Si-H bond of Si(SiH$_3$)$_2$(OH)-H, a cluster model of Si, cleaved in water by OH⁻ with N(CH$_3$)$_4$⁺, 3 further explicit waters, etchant at 1 mol/L, its parts already together, associative path
functional: r2SCAN-D4/SMD//B3LYP-D4
remark: this method missed its lab check; the change with temperature is unreliable; rough, as its top isn't a saddle
log10(k$_{Eyring}$/s⁻¹) per bond at 80 °C with 1 mol/L pre-associated etchant: 3.7

chlorine-passivated α-Al$_2$O$_3$(0001), 5.1 terminal Cl + 5.1 bridging OH per nm², surface Al atom (bonded to 5 O; 4.1 Å below the adsorbate-free surface's top heavy atom) beside the adsorbed product of the step O-H* + SiH(NMe2)3 → O-SiH(NMe2)2* + HNMe2, coverage 0.73 per nm²
functional: PBEsol ΔSCF on r2SCAN+rVV10 geometries
remark: its lab check passed, but had no case like this; the product may have lower forms
Al 2p3/2 relative binding energy (substrate line set to zero): 0.15 eV

amorphous Al2O3 on amorphous InGaZnO4, added N atom (bonded to 1 N at 1.56 Å, 2 Al at 1.90 to 2.02 Å and 1 Zn at 2.15 Å; 1.1 Å into the amorphous Al2O3 from the interface) at an O vacancy with 2 N in place of 2 O beside it (charge +2; 0.6 Å into the amorphous Al2O3 from the interface) in a stack
functional: PBEsol ΔSCF on HSE06 geometries
remark: atoms' shifts narrowly missed their lab check; one small model of the interface; includes a wider rearrangement of the stack; an unsure alignment; atoms move off their sites
core-level N 1s binding energy (on a scale that puts the mean O 1s line of the amorphous Al2O3 at 531 eV, calibrated to one measured line of each element): 398.02 eV

Ge–Si bond scission in Ge(SiH$_3$)$_3$-SiH$_3$, a molecular model of SiGe, via acidic hydrolysis with H$_3$O⁺ in water, 3 further explicit waters, etchant at 1 mol/L, dissociative path
functional: ωB97M-V/SMD//B3LYP-D4
remark: this method missed its lab check; ωB97M-V's barriers for Ge and SiGe are far above those from measured etch rates
largest free energy barrier at 25 °C measured from the reactants or any preceding minimum: 211.8 kJ mol⁻¹
common logarithm of the transition-state theory (TST) rate per bond per second in 1 molar etchant at 25 °C: -24.3
common logarithm of the per-bond second-order rate constant k$_2$ in L mol⁻¹ s⁻¹ (Eyring theory, 25 °C, infinite dilution): -24.3